rev-vdW-DF2 predicts that the SiOH adsorbate on Mo(111) has a d<sub>min</sub>(O–Mo), adsorbate O to surface Mo of 2.24 Å, a d<sub>min</sub>(Si–Mo), adsorbate Si to surface Mo of 2.52 Å, an O–H bond length in the adsorbate of 0.98 Å and an O–Si bond length in the adsorbate of 1.82 Å.